First-principles data

Task: estimate the LDA result for Pt4CoNi in P4/mmm (1 + 1 superlattice).
Answer: ΔEf -0.06 eV atom⁻¹

Task: estimate the MACE-MPA-0 (machine-learned potential) result for V4InGaC2 in P-3m1 (2 + 2 superlattice).
Answer: average volume per atom 12.7 A^3/atom

Q: What does GGA-PBEsol give for tetragonal GePtSn2Sr in I4mm, no. 107?
A: The ΔEf is -0.66 eV atom⁻¹.

Q: What does MACE-MPA-0 (machine-learned potential) give for NiAuAg2 in R3m?
A: The ΔEf is 0.13 eV atom⁻¹.

Task: estimate the LDA result for tetragonal ordered Hf0.5Ti0.5Ag in P4mm, no. 99 (1 + 1 superlattice) (remark: doubtful: the average over energy may be far from the value at the Fermi level itself, and can even change the other way).
Answer: DOS near EF (about ±0.4 eV) 0.565 states/eV per atom

Q: What does PET-OMat-S (machine-learned potential) give for tetragonal ordered Mg0.5Zn0.5O in P4/mmm, no. 123 (1 + 1 superlattice)?
A: The average volume per atom is 9.9 A^3/atom.

Q: What does mBEEF give for orthorhombic KO (dipotassium peroxide) in Cmce, no. 64?
A: The ΔEf is -1.27 eV atom⁻¹.
As measured, KO (Cmce) has a formation enthalpy of -494.1 kJ/mol for K2O2 (298.15 K).

Q: What does SevenNet-l3i5 (machine-learned potential) give for Th2CuAgP2O2 in P-4m2?
A: The average volume per atom is 16.7 A^3/atom.

Q: What does HSE06 give for trigonal In3Ni2 in P-3m1, no. 164?
A: The calculated band gap Eg is 0.00 eV.

Task: estimate the GGA-PBEsol result for monoclinic AuGeInS2Se2 in C2, no. 5 (3 + 3 superlattice).
Answer: average volume per atom 23.6 A^3/atom

Q: What does r²SCAN give for hexagonal ordered IrSn0.5Ge0.5 in P-6m2, no. 187 (3 + 3 superlattice)?
A: The DOS near EF (about ±0.4 eV) is 0.366 states/eV per atom.

Q: What does PET-OMat-S (machine-learned potential) give for orthorhombic AuLaNi2Y in Amm2, no. 38 (1 + 1 superlattice)?
A: The Voigt–Reuss–Hill shear modulus is 26.14 GPa, the E_VRH is 70.53 GPa, the frequency of the highest optical mode at Γ in the computed cell is 196.4 cm-1, the polycrystalline Poisson's ratio ν (Hill average) is 0.349, the longitudinal wave speed cL in a polycrystal is 3.586 km/s and the transverse elastic wave velocity in the polycrystal is 1.727 km/s.

Task: estimate the GGA-PBEsol result for rhombohedral GeLi2Lu2Pd2Si in R3m, no. 160 (1 + 1 superlattice).
Answer: CBM effective mass 0.38 m0

Q: What does HSE06 give for orthorhombic SnSb (tin antimonide) in Pmma, no. 51 (3 + 3 superlattice) (remark: doubtful)?
A: The DOS near EF (about ±0.4 eV) is 0.398 states/eV per atom.

Task: estimate the GGA-PBEsol result for 3R-silver aluminum oxide.
Answer: CBM effective mass 0.50 m0

Q: What does PET-OMat-S (machine-learned potential) give for rhombohedral InScSe2 in R3m, no. 160?
A: The average volume per atom is 25.9 A^3/atom.